revPBE run on GeSi3 (Fmm2) finished: theoretical band gap = 0.26 eV
PBEsol run on tetragonal ordered Hf₀.₅Ti₀.₅B (P4/mmm), on the lattice of HfTiC2 finished: theoretical band gap = 0.00 eV